Computed values

Crystal; System; Functional; Remark; Result
Pt thermal ALD on Pt(111) with PtF6 as the precursor and HCOOH as the co-reactant; doses: 10 Pa for 2 s then 100 Pa for 10 s, with 5 s purges; a mean-field microkinetic model on RPBE//rev-vdW-DF2 (worse than guessing on published processes); "this model missed its lab check; etching; that may be false, as this functional puts deposition too far uphill"; "net growth per cycle (GPC) of Pt at 200 °C -1.6 atoms/nm²; net growth per cycle (GPC) of Pt at 300 °C -210 atoms/nm²; net growth per cycle (GPC) of Pt at 400 °C -47000 atoms/nm²"
thermal ALD of PtSi on Si-terminated PtSi(011) (axes b < a < c) from Pt(MeCp)(CH3)3, then SiH4; doses: 10 Pa for 2 s then 100 Pa for 10 s, with 5 s purges; a mean-field microkinetic model on r2SCAN+rVV10//rev-vdW-DF2 (worse than guessing on published processes); "this model missed its lab check; growth from the precursor alone may be false; the model has no sink for the precursor's carbon, so any that stays limits growth; saturation is unsure, as dense layers rebuild the surface; no growth of PtSi; that may be false, as this functional puts deposition too far uphill"; "net growth per cycle (GPC) of Pt at 100 °C 0.00 atoms/nm²; net growth per cycle (GPC) of Si at 100 °C 0.00 atoms/nm²; net growth per cycle (GPC) of Pt at 200 °C 0.00 atoms/nm²; net growth per cycle (GPC) of Si at 200 °C 0.00 atoms/nm²"